compound & space group & case & functional & remark & defect formation energy [eV] \\
\hline
zinc-blende GaBi & F$\bar{4}$3m, #216 & neutral Cu interstitial defect (Cu$_\text{i}$), supercell size: 32 atoms, chemical potential limit: Ga-rich & r2SCAN & - & 1.3 \\
cubic Ge$_{3}$As$_{4}$ & P$\bar{4}$3m, #215 & neutral Ge antisite on the As site (Ge$_\text{As}$), supercell size: 28 atoms, chemical potential limit: Ge-rich & SCAN & doubtful: it includes the strain energy of another functional's geometry & 0.8 \\
γ-HAlO$_{2}$ & Cmc2$_{1}$, #36 & neutral Al vacancy (V$_\text{Al}$), pure-element reservoirs, 32-atom supercell & r2SCAN+D4 & doubtful: it includes the strain energy of another functional's geometry & 13.6 \\
monoclinic Ge$_{7}$C & C2/m, #12 & neutral C self-interstitial (C$_\text{i}$), supercell size: 32 atoms, chemical potential limit: C-rich & PBEsol & - & 2.8 \\
rhombohedral CdSnF$_{6}$ & R$\bar{3}$, #148 & neutral Sn antisite on the Cd site (Sn$_\text{Cd}$), pure-element reservoirs, 32-atom supercell & vdW-DF-C09 & doubtful: it includes the strain energy of another functional's geometry & -0.4 \\
Ga2Al2N3As & Pm & neutral Al vacancy (3-fold site), 32-atom cell, from the pure elements & PET-OMAD-S (machine-learned potential) & - & 2.7 \\
rhombohedral ordered K$_{0.5}$Na$_{0.5}$SbO$_{3}$ & R3, #146 & neutral K self-interstitial (K$_\text{i}$), pure-element reservoirs, 30-atom supercell & PET-OMat-S (machine-learned potential) & - & -0.5 \\
rhombohedral ordered Mg$_{0.5}$Hg$_{0.5}$S & R3m, #160 & neutral Mg vacancy (V$_\text{Mg}$), pure-element reservoirs, 28-atom supercell & PBE & - & 5.4 \\